DFT results

Within r²SCAN, the (C_O + N_O) complex in monoclinic zirconia (charge +3, on the O site with 3 Zr at 2.05 to 2.16 Å, atom: Zr with 5 O at 2.02 to 2.12 Å, 1 N at 2.37 Å and 1 C at 2.49 Å, 2.4 Å from the defect) is found to have a ground-state Bader charge of Zr of 2.58 e and a shift in the QTAIM atomic charge of Zr from its value in the defect-free crystal of -0.08 e. Within r²SCAN, the (Zr_Sc + V_Sc) complex in cubic scandium oxide (Ia-3, #206) (charge -2, on the Sc site with 6 O at 2.12 Å and the Sc site with 6 O at 2.08 to 2.16 Å, atom: Zr with 6 O at 1.98 to 2.21 Å, part of the defect) is found to have a ground-state Bader charge of Zr of 2.59 e. Within r²SCAN, vacancy-mediated migration of zirconium in OsAl (Pm-3m, #221) (occupying the Al lattice site, associated with a missing Al atom) (remark: in the lowest pair an atom of Os has filled the Al vacancy and left its own site empty) is found to have a Q_Bader(Zr), lowest-energy state of 1.64 e, a m_Zr, lowest-energy state of 0 μB, a ground-state relaxation volume of 7.0 Å3, a d_min(Zr-Os) in the lowest-energy configuration of 2.67 Å and a d_min(Zr-Al) in the lowest-energy configuration of 2.95 Å. Zr on Ru's site in amorphous Ru50Zr50 (mean over sites) was studied in r²SCAN (remark: a learned potential made the glass), where its QTAIM charge of Zr equals 0.88 e, its volume enclosed by the zero-flux surfaces around Zr equals 16.8 Å3, its Zr magnetic moment equals 0 μB and its NN distance around Zr equals 2.54 Å.